We ran DFT-PBE on GeSiCSn (112̄0) in P3m1 (slab thickness = 5.6 Å) and found that its work function is 4.88 eV.
We ran DFT-PBEsol on a neutral Si vacancy (site 1 of 2) in GeSi2N4 in Cc (28-atom cell) and found that its M_tot per cell is 4 Bohr magnetons.
We ran PBE+D3(BJ) on BiSbSeTe2 in R3m and found that its average volume per atom is 30.5 Å³ per atom.
When the (101̄0) surface of zinc telluride (ZnTe) in P6₃mc (slab thickness = 5.0 Å) is calculated with DFT-PBEsol, the specific surface energy is 0.56 J m⁻². As measured, ZnTe (F-43m) has a surface energy of 0.56 J/m² ((110) face, fracture energy, fracture experiments).